First-principles data

crystal  space group  method  result
CrMn2Cs2Se4  Ibam  r2SCAN  maximum local magnetic moment 4.11 μB; net magnetization 0.00 T; E(lowest non-FM order) − E(FM) -222 meV per magnetic atom
double perovskite ReMnSr2O6  -  r²SCAN+U  enthalpy of formation -2.59 eV per atom
Ga8Ag3Y3  Immm  r2SCAN  enthalpy of formation -0.51 eV per atom
LuCu4Ag  F-43m  r2SCAN  shear modulus 46 GPa; Young's modulus 122 GPa